Simulation summary

At the r2SCAN meta-GGA level, AgBaSb (space group P6_3/mmc, No. 194) shows a density ρ of 6.38 g/cm³, a decomposition energy (negative if stable) of -118 meV atom⁻¹ and a cohesive energy per atom of 3.42 eV per atom.